(101) surface of α-cristobalite SiO2 with 4.9 Q³ silanols/nm², band of the Si-O stretch of OH bonded to Si (mixed with the motion of the slab's own bonds; bend of OH bonded to Si; 2 modes per cell) at the reacting site before the step O-SiMe3* + InMe3 → O-InMe2* + SiMe4 (earlier: SiMe3(NMe2) binds at O-H and loses NMe2 as HNMe2), 1.6 nm² cell by DFT (PBEsol) (remark: not checked against measurements; rough, from few k-points) => infrared intensity (per cell, summed over both in-plane directions) 170 km/mol